Within PBEsol on HSE06 geometries, a W substitutional on Ga in β-Ga2O3 (C2/m, monoclinic) (charge +2, spin 1/2, on the Ga site with 6 O at a mean 2.00 Å, about Cs symmetry, nucleus: Ga with 4 O at 1.82 to 1.89 Å, 3.38 Å from the atom with the most spin, mean of 2 alike) (remark: the isotropic part lacks core polarization) is found to have an isotropic ⁶⁹Ga hyperfine coupling a of 90.9 MHz and an axial ⁶⁹Ga hyperfine coupling b (A∥ = a + 2b) of 3.81 MHz.
a single W adatom on clean GaN(10-10) was studied in HSE06//r²SCAN+rVV10 (remark: the same calculation in r2SCAN+rVV10 missed its lab check on barriers; the adatom is metastable, as it's lower once it enters or rearranges the surface; it may sink or react before it hops; assumes that the spin changes freely along the path; functionals disagree on its spin), where its hopping diffusion barrier in the easiest direction equals 1.034 eV and its hopping diffusion barrier in the second easiest direction equals 2.702 eV.